Within AFQMC on cohesion (with the RPA's size correction), Mg2ZnO3 [Immm, orthorhombic] is found to have an E_coh (AFQMC) of 4.69 eV per atom and a correlation fraction of the cohesive energy (E_coh^corr/E_coh) of 33 %.

Within AFQMC on cohesion (with the RPA's size correction), RaBrCl [Pnma, orthorhombic] is found to have an E_coh (AFQMC) of 4.111 eV per atom and a correlation fraction of the cohesive energy (E_coh^corr/E_coh) of 24 %.

Ag2ZnSiTe4 [I-42m, tetragonal] was studied in AFQMC on cohesion (with the RPA's size correction), where its E_coh (AFQMC) equals 2.877 eV per atom and its correlation fraction of the cohesive energy (E_coh^corr/E_coh) equals 52 %.

AgAl3As2Se2 [P-4m2, tetragonal] was studied in AFQMC on cohesion (with the RPA's size correction), where its E_coh (AFQMC) equals 3.77 eV per atom and its correlation fraction of the cohesive energy (E_coh^corr/E_coh) equals 40 %.

Within AFQMC on cohesion (with the RPA's size correction), CuGaSeS [I212121, orthorhombic] is found to have an E_coh (AFQMC) of 3.741 eV per atom and a correlation fraction of the cohesive energy (E_coh^corr/E_coh) of 45 %.

Within AFQMC on cohesion (with the RPA's size correction), Ca8As5Br [I-4, tetragonal] is found to have an E_coh (AFQMC) of 3.64 eV per atom and a correlation fraction of the cohesive energy (E_coh^corr/E_coh) of 38 %.

Within AFQMC on cohesion (with the RPA's size correction), NaSrAs [P-62m, hexagonal] is found to have an E_coh (AFQMC) of 2.90 eV per atom and a correlation fraction of the cohesive energy (E_coh^corr/E_coh) of 41 %.

Ca4AsCl5 [C2/m, monoclinic] was studied in AFQMC on cohesion (with the RPA's size correction), where its E_coh (AFQMC) equals 4.10 eV per atom and its correlation fraction of the cohesive energy (E_coh^corr/E_coh) equals 24 %.

calcite-type InBO3 was studied in AFQMC on cohesion (with the RPA's size correction), where its E_coh (AFQMC) equals 5.70 eV per atom and its correlation fraction of the cohesive energy (E_coh^corr/E_coh) equals 32 %.

TlSbTe2 [R-3m, rhombohedral] was studied in AFQMC on cohesion (with the RPA's size correction), where its E_coh (AFQMC) equals 2.72 eV per atom and its correlation fraction of the cohesive energy (E_coh^corr/E_coh) equals 78 %.

BaSrMgTeO6 [F-43m, cubic] was studied in AFQMC on cohesion (with the RPA's size correction), where its E_coh (AFQMC) equals 4.98 eV per atom and its correlation fraction of the cohesive energy (E_coh^corr/E_coh) equals 42.7 %.

Within AFQMC on cohesion (with the RPA's size correction), ilmenite-type LiAsO3 [R-3, rhombohedral] is found to have an E_coh (AFQMC) of 4.37 eV per atom and a correlation fraction of the cohesive energy (E_coh^corr/E_coh) of 50 %.